Calculated properties

At the LC-ωPBE-D3(BJ)/SMD//B3LYP-D4 level, the aqueous cleavage of the Hf-O bond of Hf(OH)3-OZr(OH)3 (a cluster model of doped or mixed HfO2) by H3PO4 (3 additional explicit waters, etchant concentration 1 mol/L, via initial coordination of the entering group to the metal) (remark: this method missed its lab check; includes the metal's uptake of water; the metal may hold too few waters; forms with a further bridge, which can be much lower, were left out) shows a free-energy change from the separated reactants to the third intermediate at 25 °C (scissile bond intact, incoming non-water group coordinated to the metal) of -144.5 kJ mol⁻¹, a Gibbs energy of the fourth intermediate relative to the separated reactants (with the bond whole and a new group other than water on the metal, 25 °C) of -99.8 kJ/mol and a G(product complex) − G(separated reactants) at 25 °C of -59.1 kJ mol⁻¹.

At the r2SCAN level, an O atom (bonded to 2 Ga and 2 Zn; 2.99 Å from the defect) at an O vacancy (charge 0; the missing O was bonded to 1 In, 2 Ga and 1 Zn; nearest metals Ga at 1.7 Å, Ga at 1.7 Å, Zn at 1.8 Å, In at 2.7 Å and Ga at 3.2 Å) in amorphous In-Ga-Zn oxide (In:Ga:Zn = 1:3:6) (remark: such values missed their lab check; a learned potential made the glass; the sign means little, as η is near 1) shows a ¹⁷O QCC (C_Q) of 2.84 MHz and an electric field gradient asymmetry parameter of 0.94.